DFT results

At the DFT (PBEsol) level, the band of the Ga-O stretch of OH bonded to Ga (one mode per cell) at the reacting site before the step O-H* + O-Si(SiCl3)Cl2* → (O)2Si(SiCl3)Cl* + HCl (earlier: Si2Cl6 binds at O-H and loses Cl as HCl; SiCl3 = trichlorosilyl) on amorphous InGaZnO4 with 6.9 OH per nm² (1.2 nm² cell) (remark: not checked against measurements; one small patch, and a learned potential made the glass) shows an IR intensity per cell with the field normal to the surface of 4.8 km/mol.